Calculated properties

[RPBE on rescaled r2SCAN geometries] elemental ruthenium [P63/mmc], (0001) cleavage through a layer of substitutional Au on Ru sites, 3.95 Au per nm² or 1 per 4 primitive cells of the plane, neutral cell, cut between atomic planes 2.13 Å apart (remark: not checked against measurements): change in work of separation per Au solute atom vs. the undoped crystal, without surface relaxation = -1.53 eV, ideal cleavage strength (rigid separation, estimated at the opening where the r2SCAN stress peaks) = 29.7 GPa, relative change in cohesive strength vs. the pure crystal (estimated at the r2SCAN peak-stress separation) = -14.9 %